DFT results

At the DFT (r2SCAN) level, tetragonal TaNi₆Sn (space group P4/mmm) (+2% biaxial strain in the (110) plane) shows a density of states N(E) averaged over approximately EF ± 0.2 eV of 0.586 states/eV per atom, a strain energy Es of 11.60 meV/atom and an average in-plane stress (σxx + σyy)/2 (tensile > 0) of 7.267 GPa.